Computed values

SevenNet-0 (machine-learned potential) run on Ga2AsP [P3m1], neutral As-on-P antisite (site 3 of 3), 36-atom cell, from the pure elements finished: ΔEf = 0.0 eV
DFT-PBEsol run on Hg6SSe2Te3 [P3m1], neutral Se vacancy (site 1 of 2), 36-atom cell, from the pure elements finished: ΔEf = 1.6 eV
DFT-PBEsol run on half-Heusler IrMnSb, neutral Ir vacancy defect (Vac_{Ir}), 24-atom cell, from the pure elements finished: ΔEf = 1.2 eV
LAK run on Al3As2Sb [P3m1], neutral antisite As on the Sb sublattice (As_{Sb}), 54-atom cell, from the pure elements (remark: doubtful: it includes the strain energy of another functional's geometry) finished: ΔEf = -1.1 eV
RPBE run on Bi3SbS3Te3, neutral S vacancy defect (Vac_{S}) (next to 4 Bi and 2 Sb) in a sheet, 20-atom cell, from the pure elements finished: ΔEf = 1.6 eV
DFT (LDA) run on C54 RuAl2, neutral Al vacancy defect (Vac_{Al}), 24-atom cell, Al-rich (remark: doubtful: it includes the strain energy of another functional's geometry) finished: ΔEf = 3.7 eV
DFT-r2SCAN run on ordered W0.125Mo0.875N [Cm], neutral O at an interstitial site (O_{i}), 32-atom cell, from the pure elements finished: ΔEf = 1.2 eV
DFT-PBE run on hafnium vanadium oxide HfVO4 [Cmmm], neutral O vacancy defect (Va_{O}) (next to 2 Hf and 1 V), 24-atom cell, from the pure elements finished: ΔEf = 4.9 eV
DFT-PBEsol run on RuB2 [Pmmn], neutral B-on-Ru antisite, 24-atom cell, Ru-rich finished: ΔEf = 4.8 eV
DFT-PBE run on ordered CoGe0.5Si0.5 [P2_1], neutral N at an interstitial site (N_{i}), 32-atom cell, from the pure elements (remark: doubtful: it includes the strain energy of another functional's geometry) finished: ΔEf = 2.8 eV
SevenNet-l3i5 (machine-learned potential) run on beta-GaAlO3, neutral Ga vacancy defect (Vac_{Ga}), 30-atom cell, from the pure elements finished: ΔEf = 9.4 eV
vdW-DF-cx run on CuAl7 [C2/m], neutral Cu-on-Al antisite (site 3 of 4), 32-atom cell, Cu-rich (remark: doubtful: it includes the strain energy of another functional's geometry) finished: ΔEf = -0.2 eV
DFT-r2SCAN run on magnesium tin oxide MgSn2O4 [Imma], neutral antisite Sn on the Mg sublattice (Sn_{Mg}), 28-atom cell, from the pure elements (remark: doubtful: it includes the strain energy of another functional's geometry) finished: ΔEf = 4.2 eV
DFT-PBEsol run on yttrium scandium indium nitride YSc2In3N6 [P3m1], neutral native N interstitial (N_{i}), 36-atom cell, from the pure elements finished: ΔEf = 2.5 eV
WC run on ordered Mg0.5Cd0.25Zn0.25Te [P3m1], neutral Zn vacancy defect (Vac_{Zn}), 32-atom cell, from the pure elements (remark: doubtful: it includes the strain energy of another functional's geometry) finished: ΔEf = 2.2 eV
DFT-PBE run on barium nickel selenide BaNiSe2 [R-3m], neutral Se vacancy defect (Vac_{Se}), 32-atom cell, from the pure elements (remark: doubtful: it includes the strain energy of another functional's geometry) finished: ΔEf = 2.1 eV